Calculated properties

| formula | symmetry | case | theory | remark | mean atomic volume [Å^3/atom] |
|---|---|---|---|---|---|
| CoVNaP₂ | I-4m2 | - | r²SCAN | doubtful | 14.9 |
| Ti2Co2SiGe | P21/m | at 8 GPa | r²SCAN | - | 12.7 |